formula & symmetry & theory & volume [Å³ per atom] \\
\hline
tetragonal La2ScPd4Al3 & P-4m2, #115 & r2SCAN & 20.5 \\